Computed values

trigonal In2Ga2SeTe3 in No. 156, Cd_In center (site 1 of 2), 1/8 substitution | r2SCAN+D3(BJ) | unit-cell edge length a: 4.121 Å | cell parameter along the c axis: 17.04 Å | ⟨d⟩ from the doped site to its 4 NNs: 2.734 Å | per-atom volume change ΔV/V0: -1.245 %
hexagonal SrAuP in No. 187, Ca_Sr center (site 1 of 2), 1/12 substitution | PET-OMat-S (machine-learned potential) | energy of substitution: 0.16 eV
rhombohedral NaBi2TaO6 in No. 146 | HSE06 hybrid DFT | calculated max. energy gap near EF: 4.375 eV | calculated E_LUMO − E_HOMO: 4.375 eV
orthorhombic La3Al4 in No. 71 | r2SCAN meta-GGA | ΔHf: -0.46 eV per atom